{"compound": "monoclinic hafnium oxide", "system": "complex formed by an O vacancy and Ti substituting for Hf, charge +1, spin 1/2, on the O site with 3 Hf at a mean 2.08 Å, about C1 symmetry", "method": "PBEsol on HSE06 geometries", "total spin population on the Hf atoms [electrons]": 0.10, "total spin population on the O atoms [electrons]": 0.16, "total spin population on the Ti atoms [electrons]": 0.75}